formula & symmetry & system & functional & result \\
\hline
Au3CsSe2 & P-3m1, trigonal & at 300 K & r2SCAN+rVV10 & lattice thermal conductivity (κ_l) along [100] 0.52 W/mK; b-axis lattice thermal conductivity 0.52 W/mK; κ_L,c 0.39 W/mK \\
V2YLaO8 & I-4m2, tetragonal & at 600 K & r²SCAN & lattice thermal conductivity 2.9 W/mK; phonon thermal conductivity of the isotopically pure crystal 2.9 W/mK; lattice thermal conductivity at a grain size of 100 nm 2.5 W/mK; lattice heat diffusivity 1.1 mm²/s; isochoric heat capacity per unit volume 2.65 MJ/(m³ K); heat-capacity-weighted mean anharmonic linewidth relative to frequency (%) 5.9 \\
NbLaSr2N4 & Pmn21, orthorhombic & at 600 K & r²SCAN & lattice thermal conductivity 3.5 W/mK; phonon thermal conductivity of the isotopically pure crystal 3.5 W/mK; lattice thermal conductivity at a grain size of 100 nm 2.7 W/mK; lattice heat diffusivity 1.8 mm²/s; isochoric heat capacity per unit volume 2.00 MJ/(m³ K); heat-capacity-weighted mean anharmonic linewidth relative to frequency (%) 4.1 \\
Ge2S3 & Pnma, orthorhombic & at 600 K & r2SCAN+rVV10 & lattice thermal conductivity 1.6 W/mK; phonon thermal conductivity of the isotopically pure crystal 1.7 W/mK; lattice thermal conductivity at a grain size of 100 nm 1.5 W/mK; lattice heat diffusivity 0.84 mm²/s; isochoric heat capacity per unit volume 1.95 MJ/(m³ K); heat-capacity-weighted mean anharmonic linewidth relative to frequency (%) 5.8 \\